DFT results

Task: estimate the OFR2 result for Co2HfZr2S8 (space group C2/m, monoclinic) (in the Mn2HfZr2S8 lattice).
Answer: density of states within about 0.4 eV of the Fermi level 0.451 states/eV per atom, spin polarisation near the Fermi level -4.50 % and largest spin moment on one atom 1.024 μB